* ordered LaNiGe0.5Si0.5 in P4mm, No. 99, substitutional Ga on the Si site (Ga_{Si}), 1 out of 4: r2SCAN+rVV10 density of states within about 0.4 eV of the Fermi level 0.730 states/eV per atom
* La12Y3Sc in P4/mmm, No. 123, neutral Y antisite on the La site (Y_{La}) (site 3 of 5), 32-atom supercell: DFT (LDA) density of states within about 0.4 eV of the Fermi level 1.457 states/eV per atom
* ZrTa2Al4 in I4/mmm, No. 139: OFR2 density of states within about 0.4 eV of the Fermi level 0.415 states/eV per atom
* ordered Sc3In0.5Ga0.5 in P4/mmm, No. 123, neutral Ga vacancy (V_{Ga}), 32-atom supercell: DFT-PBEsol (remark: doubtful: the average over energy may be far from the value at the Fermi level itself, and can even change the other way) density of states within about 0.4 eV of the Fermi level 1.467 states/eV per atom